DFT results

When zinc-blende InP in No. 216 is calculated with SCAN, the calculated band gap is 0.8 eV. Experimentally, InP (F-43m) has a band gap of 1.34 eV (zincblende, 300 K, direct).

When a P_C center in Si2CGe in No. 31 (dopant: P, 25%) is calculated with r²SCAN, the density of electronic states g(E) within roughly 0.4 eV on either side of the Fermi level is 0.100 states/eV per atom.

When an In_Sc^× center in YScInN3 in No. 156 (supercell of 24 atoms) is calculated with GGA-PBEsol, the mean outward relaxation of the nearest neighbours around the defect is 0.051 angstrom and the maximum host-atom displacement is 0.068 angstrom.

We ran r²SCAN on a Na_W^× center in Na2WO4 in No. 227 (56-atom supercell, elemental reference states) (remark: doubtful: it includes the strain energy of another functional's geometry) and found that its defect formation energy is 16.0 eV.